DFT results

amorphous HfO2 (6.7 OH per nm²) after chemisorption of Ru(C6H6)(chd) as O-Ru(C6H6)(chd·H)* at O-H* sites, with no ligand released, reaction Ru(C6H6)(chd·H)* + H2 → RuH(C6H6)(chd·H)* + H* (with that H on an atom that held the fragment), 1.19 nm² periodic slab model by r2SCAN+rVV10 (remark: not checked against measurements; a barrierless path may exist; a lower path may exist; one patch of a glass that a learned potential made) → transition-state energy relative to the adsorbed state 1.89 eV, saddle-point energy relative to the isolated reactants 1.76 eV
TiN(100) (clean surface), tris(methylcyclopentadienyl)yttrium adsorbed on a full inhibitor layer of aniline (bound by aniline → C6H6N* + ½ H2; 4.5 per nm²), less one molecule per cell,, 1.78 nm² periodic slab model by transition-state theory on rev-vdW-DF2//r2SCAN+rVV10 (remark: not checked against measurements; with estimated vibrations) → Arrhenius parameter Ea of molecular desorption at 250 °C 0.55 eV, lg(k_des/s⁻¹), molecular desorption, T = 150 °C 11.7, lg(k_des/s⁻¹), molecular desorption, T = 250 °C 12.9
(2×1)-O/W(110) with 1/2 ML of O at 3-fold sites, reaction [C6H5N]H* + Ru(EtCp)2 → [C6H5N]Ru(EtCp)* + EtCpH (Ru(EtCp)2 = bis(ethylcyclopentadienyl)ruthenium) at a full inhibitor layer of aniline (bound by aniline → C6H6N* + ½ H2; 3.5 per nm²), 1.70 nm² periodic slab model by optB88-vdW//r2SCAN+rVV10 (remark: not checked against measurements; from a constrained structure, not a true saddle) → saddle-point energy relative to the isolated reactants 4.85 eV, transition-state energy relative to the adsorbed state 5.51 eV
F-terminated amorphous SiO2 (4.1 F nm⁻²), reaction MoOCl4 → MoOCl4* (with its Mo=O added across a bond of the surface's Si, which opens), 10 Pa gas pressure, 1.45 nm² cell by transition-state theory on r2SCAN+rVV10 (remark: this method missed its lab check on sticking probabilities; a higher saddle may lie on the way; one patch of a glass that a learned potential made; the product can fall back, so it assumes a further step that takes 1 s; the slab has a lower form; with estimated vibrations) → log10 of the site-normalised net rate (s⁻¹) at 150 °C, parallel reactions not considered -14.0, log10 of the site-normalised net rate (s⁻¹) at 250 °C, parallel reactions not considered -14.0, log10 of the site-normalised net rate (s⁻¹) at 350 °C, parallel reactions not considered -14.0, log10 of the site-normalised net rate (s⁻¹) at 450 °C, parallel reactions not considered -14.0